{"formula": "dried amorphous SiO2, with strained, exposed Si and 1.4 free OH per nm²", "case": "N atom (bonded to H, N and C) of intact adsorbed benzotriazole, coverage 0.69 per nm²", "xc": "PBEsol ΔSCF on r²SCAN+rVV10 geometries", "remark": "its lab check passed, but had no case like this; one small patch, and a learned potential made the glass; the surface is metastable, as it has a lower form; less sure, as electrons probably drifted into a level that the hole pulls down", "N 1s core-electron binding energy (CEBE) from the adsorbate-free substrate's vacuum level on a scale anchored to one measured line [eV]": 408.68}
{"formula": "a free-standing (100) film of 8 cation layers cut from tetragonal (P42/nmc) HfO2", "case": "indexed on a 3.6 × 3.6 × 5.2 Å cell, with 3 HF taken up on each face per 37 Å² cell", "xc": "PBEsol on r²SCAN+rVV10 geometries", "remark": "not checked against measurements; it may have no barrier to the lower form; sensitive to the arrangement of H; only metastable", "size of the vacuum-level shift from one face to the other [eV]": 0.00}